DFT results

* a free-standing (001) film of 6 cation layers cut from polar orthorhombic (Pca21) Hf0.5Zr0.5O2, polar axis c, Hf and Zr in alternate planes, with 1 × (F⁻ added on the positive face and O replaced by F on the negative face) per 26 Å² cell: r2SCAN+rVV10 (remark: not checked against measurements) surface stress along the 5.04 Å cell edge (tensile positive) 1.80 N/m, surface stress perpendicular to the 5.04 Å cell edge (tensile positive) -0.47 N/m, absolute shear surface stress along the 5.04 Å lattice vector 2.15 N/m
* free-standing (001) slab of tetragonal (P42/nmc) HfO2 with 8 cation layers, indexed on a 3.6 × 3.6 × 5.2 Å cell, with 2 H2O taken up on each face per 25 Å² cell: r2SCAN+rVV10 (remark: not checked against measurements; it may have no barrier to the lower form; only metastable) surface stress along the 5.04 Å cell edge (tensile positive) -2.19 N/m, surface stress perpendicular to the 5.04 Å cell edge (tensile positive) -2.20 N/m, absolute shear surface stress along the 5.04 Å lattice vector 1.29 N/m